Mn3RhN [Amm2] / r2SCAN meta-GGA / density: 7.65 g/cm³ / energy above competing phases: 188 meV/atom / cohesive energy: 4.31 eV/atom / states at Fermi level: 0.48 per eV per atom
VCuSi [P2_1/c] / r2SCAN meta-GGA / density: 6.37 g/cm³ / energy above competing phases: 43 meV/atom / cohesive energy: 4.75 eV/atom / states at Fermi level: 0.45 per eV per atom
Th3BiSb3 [R3c] / r2SCAN+rVV10 / density: 9.90 g/cm³ / energy above competing phases: 1 meV/atom / cohesive energy: 5.28 eV/atom
BaIn2BiSb [Pnma] / r2SCAN+rVV10 / density: 6.82 g/cm³ / energy above competing phases: -23 meV/atom / cohesive energy: 3.19 eV/atom
YTi4N5 [C2/m] / r2SCAN meta-GGA / density: 5.58 g/cm³ / energy above competing phases: 47 meV/atom / cohesive energy: 6.58 eV/atom / states at Fermi level: 0.33 per eV per atom
Bi2CrS4 [P6_3/mmc] / r2SCAN+rVV10 / density: 6.02 g/cm³ / energy above competing phases: 167 meV/atom / cohesive energy: 3.51 eV/atom / states at Fermi level: 0.23 per eV per atom
CuC [P-3m1] / r2SCAN+rVV10 / density: 7.39 g/cm³ / energy above competing phases: 70 meV/atom / cohesive energy: 5.85 eV/atom / states at Fermi level: 0.16 per eV per atom [measured: CuC (face-centered tetragonal, CaC2-like): density 4.62 g/cm³ (pycnometry)]
ThZr2S6 [P31m] / r2SCAN+rVV10 / density: 4.49 g/cm³ / cohesive energy: 5.93 eV/atom
TaFe2As3 [Pmc2_1] / r2SCAN+rVV10 / density: 9.46 g/cm³ / cohesive energy: 4.85 eV/atom / states at Fermi level: 0.18 per eV per atom
Hf4CoPd5Sn4 [P-42m] / r2SCAN meta-GGA / density: 11.15 g/cm³ / energy above competing phases: 89 meV/atom / cohesive energy: 5.18 eV/atom / states at Fermi level: 0.19 per eV per atom
Nb5N2 [P21] / r2SCAN meta-GGA / density: 8.24 g/cm³ / energy above competing phases: 39 meV/atom / cohesive energy: 6.83 eV/atom / states at Fermi level: 0.55 per eV per atom
Fe4CoIr3 [Im-3m] / r2SCAN meta-GGA / density: 13.52 g/cm³ / energy above competing phases: 40 meV/atom / cohesive energy: 5.76 eV/atom / states at Fermi level: 0.80 per eV per atom
ScSn3Bi5 [P4/nmm] / r2SCAN+rVV10 / density: 8.79 g/cm³ / energy above competing phases: 76 meV/atom / cohesive energy: 3.15 eV/atom / states at Fermi level: 0.37 per eV per atom
Ti2RuO6 [P2_1/c] / r2SCAN meta-GGA / density: 5.15 g/cm³ / energy above competing phases: 29 meV/atom / cohesive energy: 6.22 eV/atom
Co7Ge2 [C2/m] / r2SCAN meta-GGA / density: 9.00 g/cm³ / energy above competing phases: 80 meV/atom / cohesive energy: 4.50 eV/atom / states at Fermi level: 0.72 per eV per atom
Y2TaS5 [P-1] / r2SCAN+rVV10 / density: 4.57 g/cm³ / energy above competing phases: 63 meV/atom / cohesive energy: 5.96 eV/atom